Simulation summary

B2 AlY; r²SCAN, Reuss's bound at 300 K; Reuss bulk modulus K$_{R}$ at 300 K (r2SCAN) 62.6 GPa
lanthanum copper antimonide (La$_{4}$Cu$_{3}$Sb$_{8}$) [No. 121]; DFT-r2SCAN; ratio of the second-largest to the largest principal plasma energy 1; total solar absorptance of a smooth, flat surface 47 %; T$_{vis}$ (daylight, 10 nm thick film) 33 %; −ε$_{1}$/ε$_{2}$ at 633 nm 0.00; optical reflectivity at a wavelength of 633 nm 41 %; variation of reflectance R with polarisation at 633 nm 1 points